We ran SCAN0 on Cs2SnCl4IBr (I4mm) and found that its volume is 34.4 Å³ per atom.
When Al$_7$Ag (Fm$\bar{3}$m) is calculated with rev-vdW-DF2, the density of states within about 0.2 eV of the Fermi level is 0.285 states/eV per atom.
We ran DFT (LDA) on Ti$_4$PAsBiSb (P2/m) (-1.5% biaxial strain in the (001) plane) and found that its calculated band gap is 0.00 eV.
When Ge$_2$Si (Imm2) is calculated with DFT (r2SCAN), the lattice constant a is 3.951 Å, the lattice constant b is 11.85 Å, the lattice constant c is 5.587 Å, the density is 4.402 g/cm³ and the mean distance to the nearest neighbour is 2.408 Å.
We ran DFT-PBEsol on AuPN2 (I-42d) (remark: doubtful) and found that its mean electronic relative permittivity is 8.064 and its long-wavelength refractive index (mean over directions) is 2.840.
When Zn$_2$Pb$_4$Se$_5$Te (P$\bar{3}$m1) (on the lattice of Pb4Cd2Se5Te) is calculated with DFT (r2SCAN), the mean distance to the nearest neighbour is 3.008 Å and the mean distance from the Zn site to its 6 nearest neighbours is 2.908 Å.
When Be$_6$S$_5$O (P31m) (+1.6% biaxial strain in the (0001) plane) is calculated with HSE06+BSE, the refractive index at 589 nm with excitons is 2.418.
We ran DFT (r2SCAN) on BaSrCa2Au4Zn4 (C2/m) and found that its longitudinal speed of sound in a polycrystal is 3.021 km/s, its transverse speed of sound in a polycrystal is 1.331 km/s and its elastic Debye temperature is 155.1 K.
When perovskite AlTi$_3$C (+2.4% biaxial strain in the (001) plane) is calculated with DFT (LDA), the lowest optical phonon at the zone centre (negative if imaginary) is 210.5 cm⁻¹.
When Ge4SF6 (R3) (at 4.5 GPa) is calculated with r²SCAN+D3(BJ), the lowest optical phonon at the zone centre (negative if imaginary) is 75.81 cm⁻¹.
We ran DFT-PBEsol on PdNb$_3$ (Pm$\bar{3}$n) and found that its highest zone-centre vibration of the computed cell is 244.2 cm⁻¹, its Poisson's ratio (Hill average) is 0.335, its longitudinal speed of sound in a polycrystal is 5.662 km/s, its transverse speed of sound in a polycrystal is 2.821 km/s and its elastic Debye temperature is 367.6 K.
We ran PET-OMat-S (machine-learned potential) on InSrBa$_2$ (P4/mmm) (remark: without LO-TO splitting) and found that its top optical phonon is 89 cm⁻¹.
We ran PET-OMAD-S (machine-learned potential) on In3P2Sb (P3m1) and found that its elastic constant C44 is 22.77 GPa, its Poisson's ratio (Hill average) is 0.303, its Vickers hardness (empirical estimate) is 3.662 GPa, its longitudinal speed of sound in a polycrystal is 4.074 km/s, its transverse speed of sound in a polycrystal is 2.164 km/s and its elastic Debye temperature is 236.4 K.
We ran hybrid DFT (HSE06) on HgPtTaLi (F$\bar{4}$3m) and found that its calculated band gap is 1.33 eV.
When Mg3BN3 (P4/mmm) is calculated with hybrid DFT (HSE06), the calculated band gap is 1.36 eV.
We ran r²SCAN+rVV10 on H$_2$HgNCl (Pmma) (+0.5% uniaxial strain along [010]) and found that its volume is 15.0 Å³ per atom.